Computed values

Cd(NO3)(OH)·H2O in Pbca by HSE06 => calculated bandgap 5.21 eV
Al2SbSe4 in P4/nnc by HSE06 => calculated bandgap 2.70 eV
K2GeO2S in C2/m by HSE06 => calculated bandgap 4.28 eV
VCoRuAl in F-43m by r²SCAN => calculated bandgap 0.00 eV
ferrous bromide (FeBr2) in C2/m by r2SCAN+U+rVV10 => calculated bandgap 2.56 eV
BiP5 in P21/m by HSE06 => calculated bandgap 0.00 eV
K3Ce3HfS8 in R-3m by r2SCAN+rVV10 => calculated bandgap 0.55 eV
FrV2Br6 in C2/m by HSE06 => calculated bandgap 1.14 eV
USb2S6 in C2/m by r2SCAN+rVV10 => calculated bandgap 0.56 eV
BaZr(AsO4)2 in C2/m by HSE06 => calculated bandgap 5.73 eV
Ta5S8 in P312 by HSE06 => calculated bandgap 0.00 eV
Sc2HfTaC4 in P2/m by r²SCAN => calculated bandgap 0.00 eV